Calculated properties

[r²SCAN] hexagonal MgBi₂N (magnesium bismuth nitride) in P6₃/mmc: density = 8.608 g/cm³, mean distance to the nearest neighbour = 2.739 Å, lattice constant a = 3.482 Å, lattice constant c = 16.77 Å, mean distance from the Bi site to its 3 nearest neighbours = 2.550 Å